compound  space group  method  result
KSbB2O6  Cc  r2SCAN  electron effective mass in a direction tilted 7 degrees from the perpendicular to the ab plane 0.55 m0; effective mass of electrons at an angle of 7° to the crystallographic a axis 0.60 m0; electron m* (∥ b) 0.88 m0
orthorhombic SrPbO3  Pnma  r2SCAN  m_e* along a 0.48 m0; electron m* (∥ b) 0.61 m0; electron effective mass along c 0.77 m0
Ca(OH)At  C2/m  r2SCAN  m_e* (8° from [001]) 0.29 m0; m_e* perpendicular to that axis 0.26 m0
Cu2SiTe2Se  Cmc21  r2SCAN  electron effective mass along c 0.42 m0; electron m* (∥ b) 0.55 m0; m_e* along a 0.57 m0
Sr6MgRu2O12  C2/m  r2SCAN  electron m* (∥ b) 3.4 m0; effective mass of electrons at an angle of 7° to the crystallographic a axis 9.6 m0; electron effective mass in a direction tilted 7 degrees from the perpendicular to the ab plane 31 m0
RbUSbO6  Imma  r2SCAN  electron m* (∥ b) 10 m0
LiVO(CO3)  P21/c  r²SCAN+U  m_e* along a 3.7 m0; electron m* (∥ b) 13 m0; electron effective mass along c 22 m0
Ra3Fe2O6  I4/mmm  r²SCAN+U  m_e* in the ab plane 0.97 m0; electron effective mass along c 2.1 m0